{"compound": "MnCu4Al5", "space_group": "P4/mmm", "system": "(100)-plane biaxial strain: -0.75%", "method": "r²SCAN", "magnetization M [μB per atom]": 0.23}
{"compound": "Al4GaP3As2", "space_group": "Cm", "method": "evGW0@r²SCAN", "calculated direct band gap [eV]": 1.925}
{"compound": "Ag8CuSb3", "space_group": "P3m1", "method": "HISS", "calculated E_gap [eV]": 0.00}
{"compound": "TiNiCu2", "space_group": "F-43m", "method": "SCAN", "remark": "doubtful: it includes the strain energy of another functional's geometry", "total energy with respect to the P4/nmm structure [meV per atom]": 34.90}
{"compound": "B4 MgSe", "system": "-2.25% [11-20] uniaxial strain", "method": "TASK", "conduction-band effective mass [m_0]": 0.26}
{"compound": "Co4NiCu3", "space_group": "R-3m", "system": "(10-10) plane strained biaxially by +1%, remaining dimensions unchanged", "method": "EAM (force field)", "elastic strain energy [meV per atom]": 2.508, "mean biaxial stress (tension positive) [GPa]": 3.360}
{"compound": "RbAlP", "space_group": "C2/m", "system": "-0.8% [010] uniaxial strain", "method": "TASK", "harmonic average of the effective mass of holes over crystal directions [m_0]": 0.555}
{"compound": "Cs2PtAs2", "space_group": "Cmcm", "method": "GGA-PBEsol", "cell volume per atom [Å³/atom]": 32.9}
{"compound": "TiCoRhSi", "space_group": "Cmmm", "system": "+2% biaxial strain in the (001) plane", "method": "WC", "density of states N(E) averaged over approximately EF ± 0.4 eV [states/eV per atom]": 0.656}
{"compound": "Pb2NiF6", "space_group": "P-3m1", "method": "GGA-PBEsol", "Voigt–Reuss–Hill shear modulus [GPa]": 25.97, "modulus of elasticity (Hill average) [GPa]": 70.32, "elastic constant C11 [GPa]": 108.2, "elastic constant C12 [GPa]": 61.96, "elastic constant C13 [GPa]": 64.67, "elastic constant C33 [GPa]": 125.4}
{"compound": "LiAlSnPbO6", "space_group": "R3", "method": "HSE", "formation enthalpy [eV per atom]": -1.87}
{"compound": "Cr2TiTe2Se2", "space_group": "Cm", "system": "-1.5% uniaxial strain along [100]", "method": "PET-OMat-S (machine-learned potential)", "elastic strain energy [meV per atom]": 1.069, "tension-positive uniaxial stress [GPa]": -1.045}